Calculated properties

r2SCAN+rVV10 run on (102)-oriented chalcopyrite-ordered InGaAs2 surface finished: surface energy = 0.8 J m⁻²